{"compound": "HfNbTe₄", "space_group": "P3̄m1", "system": "Al replacing Nb, 1 of 4 replaced", "method": "rev-vdW-DF2", "remark": "doubtful: it includes the strain energy of another functional's geometry", "substitution energy [eV]": 0.58}